{"formula": "Si vacancy near the interface of SiO2 on Si(001) under 1.5% biaxial compression", "case": "2.1 Å on the Si side of interface 1, site bonded to 4 Si atoms", "xc": "DFT-r2SCAN", "remark": "one site in one model; shallow levels aren't counted", "stable charge with the Fermi level at the VBM of Si [e]": 1, "stable charge with the Fermi level at the CBM of Si [e]": -1}